DFT results

## (001)Si/SiO2 structure at 1.5% equibiaxial compressive strain, O atom (bonded to 1 Si at 1.53 Å; 0.0 Å from the defect's centre; 5.4 Å into the amorphous SiO2 from the interface) at an O dangling bond (backed by one Si) (charge -1; 5.4 Å into the amorphous SiO2 from the interface) in a stack
PBEsol ΔSCF on HSE06 geometries results
remark: atoms' shifts narrowly missed their lab check; one small model of the interface
O 1s core-level shift relative to the same atom in the defect-free structure: -5.03 eV
O 1s binding-energy shift excluding final-state screening, vs. the same atom with no defect: -4.11 eV
final-state term of ΔEB(O 1s) relative to the same atom in the defect-free model: -0.92 eV

## alpha-Al2O3 (space group #167), Cl-La pair (ClO–LaAl), charge +1, atom: Al with 5 O at 1.78 to 2.01 Å and 1 Cl at 2.14 Å, 2.1 Å from the defect
r2SCAN meta-GGA results
ground-state partial charge on aluminum from Bader analysis: 2.49 e
defect-induced change in the Bader charge on aluminum: -0.02 e

## an extra Mg atom in amorphous La2Si2O7, mean over cells' lowest sites
HSE06 on r2SCAN geometries results
remark: not checked against measurements; a learned potential made the glass; a charge between them is left out, as it didn't stay on the guest
(0/+2) thermodynamic transition level above the valence band edge: 4.71 eV

## a-GaZnO (Ga:Zn = 2:1), O atom (bonded to 2 Ga and 1 Zn; 3.18 Å from the defect) at interstitial H (charge -1; as H on metal; nearest metals Ga at 1.5 Å, Ga at 2.6 Å, Ga at 2.8 Å, Ga at 3.1 Å and Zn at 3.1 Å)
r2SCAN meta-GGA results
remark: such values missed their lab check; a learned potential made the glass; usually not the lowest form at this charge; includes a lasting rearrangement of the glass
C_Q(¹⁷O): 4.45 MHz
electric field gradient asymmetry parameter: 0.40

## α-cristobalite SiO2(101) with 4.9 single silanols per nm², reaction O-Si(OEt)3* + N2H4 → O-Si(OEt)2(NHNH2)* + EtOH (co-reactant's ligand exchange; following O-H* + Si(OEt)4 → O-Si(OEt)3* + EtOH; the grafted Si is bonded to one O of the surface), 1.63 nm² cell
r2SCAN+rVV10 results
lower bound on the magnitude of the unstable-mode frequency at the transition state: 278 cm⁻¹

## GaAlSb2 (space group P-4m2), Be on Ga's site, an ordered alloy, in the growth that favours it most, with chemical potentials relative to the elements of 0 eV for Be and -0.41 eV for Ga
r2SCAN+rVV10 with HSE06 band edges + a hydrogenic model with r2SCAN's band mass results
remark: not checked against measurements
charge-state 0 formation energy (EF at the VB maximum): 0.66 eV

## MgZnO2 (space group Pmc21), Rh on Mg's site, an ordered alloy
DD-RSH-CAM results
zero-phonon line (ZPL) for electron capture at q = +1: 3.10 eV
relaxation energy for electron capture in charge state +1: 1.01 eV
mean phonon energy Eph for capture of an electron by the +1 charge state: 74 meV
lower bound on the HR factor for electron capture at charge +1: 13.6
classical barrier height Eb for radiationless electron capture at defect charge +1: 1.09 eV
luminescence band maximum for radiative capture of an electron by the defect with charge +1: 2.09 eV

## amorphous Ga-Zn oxide (Ga:Zn = 1:1), Zn atom (bonded to 4 O; 3.72 Å from the defect) at an O vacancy holding one H (charge +1; as H on metal; the missing O was bonded to 1 Ga and 3 Zn; nearest metals Ga at 1.9 Å, Zn at 2.1 Å, Zn at 2.7 Å, Ga at 2.8 Å and Zn at 3.1 Å)
r2SCAN meta-GGA results
remark: such values missed their lab check; a learned potential made the glass
C_Q(⁶⁷Zn): -15.4 MHz
electric field gradient asymmetry parameter: 0.89

## the reaction CF3CO* → CCF3* + O* on Ir(100)
RPBE//rev-vdW-DF2 results
remark: not checked against measurements
reaction energy for separately adsorbed reactants and products: -0.25 eV

## MgCl2 (10-14) surface, ligand transfer Cl* + Htfac → tfac* + HCl (tfac = trifluoroacetylacetonate), which hands tfac to a top Mg atom (originally bonded to 5 Cl), 1.56 nm² surface cell
RPBE//r2SCAN+rVV10 results
remark: not checked against measurements
E_ads before reaction (negative = bound): -0.04 eV
reaction energy ΔE = E(separated products) − E(separated reactants): 0.43 eV
reaction energy from the separated reactants to the adsorbed products, before desorption: 0.66 eV

## cubic BAs (space group F-43m), interstitial Cl, charge +1, no free-carrier scattering, 1e20 defects/cm³
r2SCAN + T-matrix and Boltzmann transport results
remark: this method missed its lab check on dopants that give free carriers; rough, as an atom is too loosely held to be harmonic
lattice thermal conductivity at room temperature with a boundary scattering length of 20 nm: 17.8 W/mK
lattice thermal conductivity at room temperature with a boundary scattering length of 100 nm: 44.9 W/mK
lattice thermal conductivity at room temperature with a boundary scattering length of 1000 nm: 85.6 W/mK

## reaction of SiBr4 with (CH3)2NNH2 to form SiBr3NHN(CH3)2 and HBr in the gas phase
PBE0-D3(BJ)//ωB97X-D3(BJ) results
remark: the same calculation in ωB97M-V missed its lab check on activation energies; part of the path wasn't followed, so the barrier may be higher
enthalpy of activation at 298 K (singlet pathway, from separated reactants): 44.1 kJ/mol

## a 2-atom Fe cluster on bare MgO(100), unreacted with the surface
r2SCAN+rVV10 results
remark: this method missed its lab check; the heaped form may be barely stable, or a saddle
heaped or upright minus flat-lying energy difference: 0.53 eV

## shorted FeCAP made of (111)-oriented Pca21 Hf0.5Zr0.5O2 and Re(0001) electrodes, hcp rhenium strained onto a cation-ordered film of 6 cation planes, sharp-interface monodomain model, polarization relative to the cubic CaF₂-type structure
TASK on r2SCAN+rVV10 geometries results
remark: the same calculation in r2SCAN+rVV10 missed its lab check; includes any change in the interface's bonding
switching-induced shift of the electron injection barrier (P away from minus toward the electrode): -0.14 eV

## CoSi2 (space group #225), cubic fluorite, shear plane (110), shear direction [1-10], all other σij = 0
r2SCAN meta-GGA results
remark: not checked against measurements; approximate; only a few wavevectors were tested
σ_true at first loss of stability (by phonon softening): 10.2 GPa
engineering shear strain at the onset of instability: 19.0 %

## parallel-stacked bilayer MoGe2N4 (AbBcBbA BcCaCcB), sites labeled bottom to top, uppercase for anions and lowercase for cations
HSE06 on r2SCAN+rVV10 geometries results
remark: not checked against measurements
energy of the valence band top at the Gamma point measured from the vacuum level above: -5.749 eV
layer 1 character of the valence-band maximum (bottom layer = 1): 79 %
layer 2 character of the valence-band maximum (bottom layer = 1): 21 %
energy of the conduction band bottom at K with the top-side vacuum level set to zero: -4.474 eV
layer-projected weight of the conduction band minimum (CBM) on layer 1 from the bottom: 0.00 %
layer-projected weight of the conduction band minimum (CBM) on layer 2 from the bottom: 100 %

## beta-Si3N4 (space group #176), Ta interstitial defect (Ta_{i}), overall spin moment 3 μB when the defect charge is +2, 2 μB when it is +1
r2SCAN meta-GGA results
remark: such energies were too low in their lab check
vertical emission energy for radiative electron capture at charge state +2: 1.92 eV
vertical photoionization energy for electron emission from charge state +1: 3.17 eV
vertical photoluminescence energy for hole capture at charge +1: 1.82 eV
vertical hole photoionization energy of the defect in charge state +2: 3.07 eV

## hydroxyl-terminated bixbyite In2O3(111) with 3.4 bridging OH groups per square nanometer, surface In atom (bonded to 5 O, and to F of the adsorbate; 1.7 Å below the adsorbate-free surface's top heavy atom) beside reacted HF (split into F (on In) and H (on O)), adsorption density 0.56 nm⁻²
r2SCAN ΔSCF on r2SCAN+rVV10 geometries results
remark: its lab check passed, but had no case like this; other products may be lower
In 3d5/2 core-level shift with respect to the substrate line: 0.44 eV
initial-state In 3d5/2 chemical shift referenced to the substrate signal: 0.23 eV
relaxation contribution to the In 3d5/2 chemical shift with respect to the substrate peak: 0.21 eV

## pristine GaP(110), reaction GaCl3(g) → GaCl2* + Cl* (dissociative adsorption; GaCl2 goes to the P atom and Cl to the Ga atom) at two bonded surface atoms (bare Ga and bare P), 1.25 nm² supercell
r2SCAN+rVV10 results
remark: charges from the smooth valence density
net Bader charge of the reacting P at the TS: -0.82 e
net Bader charge of the reacting Cl at the TS: -0.62 e

## wurtzite AlN (space group #186), Sb replacing N (SbN), overall spin moment 0 μB when the defect charge is +6, 1 μB when it is +5
HSE06 hybrid DFT results
remark: one charge is never the lowest (negative U); an unsure charge correction; such barriers missed their lab check, and real ones can be far lower
Eb,p (classical, CC diagram, q = +5 before capture): 0.01 eV
Marcus barrier for hole capture in charge state +5: 0.02 eV

## reaction N2H4* + I* → NH2NH* + HI* on Mo(110) precovered with 5.3 I per nm², surface cell area 1.12 nm²
rev-vdW-DF2 results
remark: the barrier may be too high, as the path starts above the reactants' lowest state
nitrogen-hydrogen distance in the activated complex (bond being broken): 1.94 Å
TS H···I distance (bond formation): 1.68 Å
modulus of the imaginary harmonic frequency of the transition structure on a rigid slab: 249 cm⁻¹
net Bader charge of the adsorbate at the transition state: -0.52 e
ZPE difference between transition state and initial state: -0.19 eV

## amorphous In-Zn oxide (In:Zn = 2:1), O atom (bonded to 4 In; 3.78 Å from the defect) (the lower in coupling of 2 such) at interstitial H (charge -1; as a hydroxyl; nearest metals In at 2.4 Å, In at 2.7 Å, In at 2.7 Å, In at 2.8 Å and Zn at 2.8 Å)
r2SCAN meta-GGA results
remark: such values missed their lab check; a learned potential made the glass; the structure isn't a minimum in HSE06; it may ionize in a larger cell; metals trap two of the electrons, and in HSE06 such forms are almost never as stable as charge +1
C_Q(¹⁷O): -1.53 MHz
electric field gradient asymmetry parameter: 0.81

## CH3 surface species on the mixed Al–Sc termination of Al3Sc(111) with cyclopentadienyl (Cp) preadsorbed at an areal density of 3.0 nm⁻², surface cell area 2.03 nm²
RPBE//rev-vdW-DF2 results
remark: the same calculation in rev-vdW-DF2 missed its lab check on clean surfaces; the surface itself rearranges; may include a further rebuilding of the surface; the clean surface's cell may differ in width
change in E_ads with respect to the pristine surface (positive = less strongly bound): 0.29 eV

## Mo interstitial in a-Ta3N5, +2 charge state, Fermi level at the middle of the gap, averaged over supercells using the most stable site in each
HSE06 on r2SCAN geometries results
remark: not checked against measurements; a learned potential made the glass
solution energy relative to an isolated Mo atom: -6.98 eV